Calculations on orthorhombic Sc<sub>2</sub>TiO<sub>5</sub> (scandium titanium oxide) (Cmc2<sub>1</sub>) with DD-r2SCANH yield a DD-r2SCANH minimum direct gap minus fundamental gap of 0.04 eV.
With DD-r2SCANH with spin-orbit coupling, we obtain for Hf2Se3S3 (Pm) a DD-r2SCANH minimum direct gap minus fundamental gap of 0.12 eV.
Calculations on HgBeS2 (I-42d) with DD-r2SCANH with spin-orbit coupling yield a DD-r2SCANH minimum direct gap minus fundamental gap of 0.00 eV.
With DD-r2SCANH with spin-orbit coupling, we obtain for trigonal Ca<sub>4</sub>Ta<sub>2</sub>O<sub>9</sub> (calcium tantalum oxide) (P-3c1) a DD-r2SCANH minimum direct gap minus fundamental gap of 0.00 eV.